When a (100)-oriented surface of ordered Cd0.4Zn0.6S0.2Se0.8 (#5) (4.6 Å slab) is calculated with DFT (r2SCAN), the ionisation energy is 6.2 eV.

Experimentally, AgCl (Fm-3m) has an ionisation energy of 7.55 eV (UPS). We ran DFT-LDA on a (100)-oriented surface of AgCl (#136) (7.1 Å slab) and found that its ionisation energy is 6.2 eV.

We ran hybrid DFT (HSE06) on a (100)-oriented surface of MnGe4Se5 (#79) (8.7 Å slab) and found that its ionisation energy is 4.5 eV.

When a (010)-oriented surface of Bi2InS4Cl (#12) (3.9 Å slab) is calculated with DFT (PBEsol), the ionisation energy is 6.5 eV.

When a sheet of HfZrS2Se2 (C2/m) (2 layers) is calculated with SCAN+rVV10, the ionisation energy is 6.2 eV.

When the (100) surface of Na3GaI4 (I4/mmm) (16.0 Å film) is calculated with WC, the ionisation energy is 4.8 eV.

When the (110) surface of RbLiZnO2 (C2/m) (12.7 Å film) is calculated with BEEF-vdW, the ionisation energy is 3.6 eV.

We ran LAK on the (11-20) surface of NaInSe2 (R-3m) (7.9 Å film) and found that its ionisation energy is 5.7 eV.

When a (100)-oriented surface of CrSnO4 (#119) (5.7 Å slab) is calculated with HISS (remark: doubtful: this k-mesh is coarse for a metal), the ionisation energy is 6.7 eV.

We ran DFT (r2SCAN) on a (100)-oriented surface of YZnSbO (#129) (4.0 Å slab) and found that its ionisation energy is 3.6 eV.

We ran N12-SX on a (11-20)-oriented surface of Na2CdSTe (#156) (11.4 Å slab) and found that its ionisation energy is 5.0 eV.

When a (100)-oriented surface of RbAgO2 (#15) (13.1 Å slab) is calculated with HISS, the ionisation energy is 6.0 eV.

We ran r2SCAN+D3(BJ) on a nanosheet of ordered MoS0.5SeTe0.5 (#8) (1-layer-thick film) (remark: doubtful) and found that its ionisation energy is 5.6 eV.

When a nanosheet of CdSnSCl2 (#63) (2-layer-thick film) is calculated with DFT-LDA, the ionisation energy is 5.9 eV.

When a film with its surfaces parallel to the (100) planes of EuZnSbF (around 8 angstroms thick, outermost antimony swapped out for arsenic) is calculated with DFT (r2SCAN), the ionisation energy is 2.6 eV.

When a Te substitutional on Br in a sheet of RhBr3 (substitution level 1/24) is calculated with r2SCAN+D3(BJ)-ATM (remark: doubtful), the ionisation energy is 6.4 eV.